Calculated properties

1. amorphous (Al2O3)0.589(La2O3)0.28(TiO2)0.131: r2SCAN with HSE06's shift (remark: a learned potential made the glass) calculated Tauc gap 4.78 eV, refractive index (633 nm) 1.842
2. amorphous (Ta2O5)0.325(TiO2)0.411(HfO2)0.265: r2SCAN+rVV10 (remark: a learned potential made the glass) mass per unit volume 7.050 g cm⁻³, Young's modulus (Y) 119 GPa, average coordination number of the cations 5.75, mean bond distance 1.988 Å, energy of formation from the elements -3.23 eV atom⁻¹
3. amorphous (Ta2O5)0.59(Y2O3)0.22(La2O3)0.19: r2SCAN+rVV10 (remark: a learned potential made the glass) mass per unit volume 7.181 g cm⁻³, Young's modulus (Y) 101 GPa, average coordination number of the cations 6.38, mean bond distance 2.188 Å, energy of formation from the elements -3.38 eV atom⁻¹
4. amorphous Si66Al24B10 oxide: r2SCAN+rVV10 (remark: a learned potential made the glass) mass per unit volume 2.303 g cm⁻³, Young's modulus (Y) 68.5 GPa, average coordination number of the cations 3.94, mean bond distance 1.635 Å, energy of formation from the elements -2.94 eV atom⁻¹